HSE06+D3(BJ) predicts that an arsenic-on-sulfur substitution (site 1 of 3) in PtTa₂S₆ (space group C2/m) (on 1 of 18 sublattice sites) (remark: doubtful: it includes the strain energy of another functional's geometry) has a substitutional energy of 1.96 eV.
LDA predicts that a zinc-on-gallium substitution (site 4 of 5) in InGa₅As₃Sb₃ (space group P1) (on 1 of 20 sublattice sites) (remark: doubtful) has a substitutional energy of 0.42 eV.
r2SCAN+rVV10+SOC predicts that a bismuth-on-antimony substitution (next to 1 Au, 2 Pd and 1 Sb) in Pd₃AuSb₈ (space group R3̄) (on 1 of 16 sublattice sites) (remark: doubtful: it includes the strain energy of another functional's geometry) has a substitutional energy of 0.33 eV.
r2SCAN+D3(BJ)-ATM gives Pd substituting for Ag in BaAgIn6 (space group P4/mmm) (1 in 4) (remark: doubtful) a substitutional energy of -1.10 eV.